{"compound": "pristine AlN (10-10) facet", "system": "surface Al atom (bonded to 3 N, and to N of the adsorbate; level with the adsorbate-free surface's top heavy atom) beside intact adsorbed Hf(NMe2)4, adsorbed at an areal density of 0.59/nm²", "method": "r²SCAN on r²SCAN+rVV10 geometries", "remark": "partly dissociated, with a bond stretched by over 18%", "Bader charge of Al (ground state) [e]": 2.40, "Bader charge of Al (with the core hole, counting its charge) [e]": 2.66}